DFT results

[r²SCAN] Hf3Al4C6 in R-3m: bulk modulus B0 = 205 GPa
[r²SCAN] YTcRu in Imma: net magnetization = 0.00 Bohr magnetons per atom
[r²SCAN] rhombohedral Fe₄CoAlSi₄ in R3m, (0001) facet: surface formation energy = 1.83 J m-2
[r²SCAN] orthorhombic Ni₂GaAs in Pmc2₁: formation energy = -0.33 eV per atom
[r²SCAN] 2H-LiNbS₂ in P6₃/mmc: shear elastic modulus = 62 GPa, Young's modulus = 149 GPa
[HSE06, with r2SCAN's spin-orbit correction] rhombohedral PbBi₂S₄ in R3̄m, wavelength: 940, thickness: 800, diameter: 10, bias: 2.8, gap: HSE06, bands: hse06: calculated photodiode band gap = 0.75 eV
[r²SCAN] tetragonal YB₂C₂ in P4/mbm, spin-orbit: if heavy: logarithmically averaged phonon energy ħω_log = 39.0 meV, London magnetic penetration depth of the defect-free crystal (r2SCAN plus any SOC correction) = 46 nm, r2SCAN superconducting coherence length in the clean limit, including any spin-orbit correction = 269 nm, relative width of the superconducting gap distribution on the Fermi surface in r2SCAN, with any spin-orbit coupling correction = 32 %, product λ⟨ω²⟩ of EPC constant and mean square phonon frequency in r2SCAN, with any SOC correction = 1462 meV²
[an optimally tuned hybrid with spin-orbit coupling] RbBiMo2O8 in P-3m1: calculated Eg = 4.96 eV
[r2SCAN+rVV10] indium(III) antimonide-IV in Cmcm, (010) facet: workfunction = 4.41 eV; vs experiment: InSb (F-43m): work function = 4.77 eV (300 K, photoelectric emission)
[Boltzmann equation in r2SCAN] ZrGeO4 in I41/amd, temperature: 300: average lattice thermal conductivity at 300 K from the Boltzmann transport equation with r2SCAN = 13.83 W/(m K), minimum over directions of the r2SCAN lattice thermal conductivity (LTC) at 300 K = 12.9 W/(m K), ratio of maximum to minimum directional lattice thermal conductivity at 300 K from the Boltzmann transport equation with the r2SCAN functional = 1.20, r2SCAN Boltzmann-equation mean phonon linewidth relative to frequency at 300 K = 1.38 %, off-diagonal share of the lattice thermal conductivity at 300 K from r2SCAN Boltzmann transport = 3.68 %
[r²SCAN] tetragonal BaSbO₃ in I4/m, (101) facet: ionisation energy = 3.82 eV
[r2SCAN+rVV10] monoclinic MgAl₂SiN₄ in P2₁: lattice thermal conductivity κa at 300 K from r2SCAN BTE calculations = 91.98 W/(m K), κph(300 K) parallel to b from the Peierls–Boltzmann equation at the r²SCAN level = 104.46 W/(m K), κL,c(300 K) from DFT (r2SCAN) + phonon BTE = 92.45 W/(m K), cutoff MFP giving half of the total lattice thermal conductivity at 300 K by the BTE with the r2SCAN meta-GGA = 333.1 nm, average LTC at 300 K excluding isotope scattering, from r2SCAN Boltzmann transport calculations = 99.77 W/(m K), proportion of heat-carrying phonon scattering due to four-phonon interactions in an r2SCAN BTE calculation at 300 K = 1.7 %
[r²SCAN] SrBeAl(BO3)2F in R3: formation energy = -3.06 eV per atom
[r²SCAN] MgHgAu4O8 in P2/c: net magnetization = 0.00 Bohr magnetons per atom
[PBEsol] tetragonal Ba₂Pd in P4/mmm: shear elastic modulus = 11 GPa, Young's modulus = 28 GPa
[Boltzmann equation in PET-MAD, on a structure that the potential relaxed and DFT didn't] trigonal AlGeAs in P3m1, temperature: 300: κC/(κP + κC) at 300 K (phonon BTE, ML potential) = 0.23 %, fraction of the scattering of heat-carrying phonons arising from four-phonon (4ph) processes at 300 K in a Boltzmann transport calculation with a machine learning interatomic potential (MLIP) = 10.2 %, thermal-conductivity-weighted median phonon mean free path at 300 K from the BTE with a machine-learning interatomic potential = 225.2 nm, lattice thermal conductivity κa at 300 K (Boltzmann transport, ML potential) = 44.65 W/(m K), phononic thermal conductivity κph parallel to the crystallographic b axis at 300 K from the BTE with a machine learning potential (MLP) = 44.65 W/(m K), lattice thermal conductivity along the c axis at 300 K (BTE, MLIP) = 34.65 W/(m K)
[r²SCAN] trigonal Hf₆O₂N in P3̄1m: bulk modulus B0 = 193 GPa
[r2SCAN with independent particles and HSE06's gap] orthorhombic lithium metaborate in Pbcm, gap: HSE06, wavelength: 589, thickness: 500: difference in optical absorption threshold between polarizations = 0.40 eV, absorption coefficient at 589 nm = 0.00 per μm, theoretical maximum solar cell efficiency for a film 500 nm thick = 0.0 %, high-frequency dielectric constant ε∞ in the independent-particle approximation = 2.51, Abbe number Vd = 73.1
[PBEsol] Sc3B3N in Cmcm: D_calc = 3.86 g/cm^3, energy relative to competing phases = 51 meV/atom, D(EF) = 0.35 per eV per atom
[r2SCAN+U] NaCuMgTiO4 in P21/m: D_calc = 4.22 g/cm^3, energy relative to competing phases = 13 meV/atom
[r²SCAN] Ti3B2N2 in R-3m, (10-17) surface: surface formation energy = 1.94 J m-2
[r²SCAN] orthorhombic PtSnO₄ in P2₁2₁2, (010) facet: surface formation energy = 1.77 J m-2
[HSE06] SiP2S in Pmmn: calculated Eg^dir = 1.85 eV
[r2SCAN+rVV10] trigonal CaMg₂Se₃ in P3̄m1, temperature: 300, grain: 20: κL,c(300 K) from DFT (r2SCAN) + phonon BTE = 6.39 W/(m K)
[r²SCAN] triclinic Y₂Sc₂Te₃Se₂S₂ in P1̄, (011) facet: surface formation energy = 0.28 J m-2
[r²SCAN] orthorhombic MgB₂S₄ in Imma: shear elastic modulus = 19 GPa, Young's modulus = 50 GPa
[r²SCAN] monoclinic SrAg₆Al₄Ge₂O₁₂ in C2/m: lowest of the three principal plasma energies = 0.01 eV, median-to-maximum ratio of the plasma frequencies along the three principal axes = 1, flat-surface solar absorptance = 51 %, daylight transmittance at a film thickness of 10 nm = 98 %, negative of the ratio of the real to the imaginary part of the permittivity at 633 nm = 0.00, R(633 nm) = 59 %
[an optimally tuned hybrid (PBE-based, with a spin-orbit correction)] cubic In₂WN₄ in Fd3̄m: calculated direct–fundamental bandgap difference (optimally tuned hybrid functional) = 0.59 eV
[r2SCAN+rVV10] orthorhombic BeAl₂Se₄ in Pmn2₁: shear elastic modulus = 31 GPa, Young's modulus = 78 GPa
[r²SCAN] rhombohedral La₂Mg₁₄Ga₃ in R3̄m: D_calc = 3.18 g/cm^3, energy relative to competing phases = 39 meV/atom, cohesive energy per atom = 2.31 eV per atom, D(EF) = 0.32 per eV per atom
[r²SCAN] rhombohedral Re₃B in R3̄c, (011̄2) facet: workfunction = 4.56 eV
[HSE06] rhombohedral ZnBe₄Te₅ in R3m: calculated Eg = 2.45 eV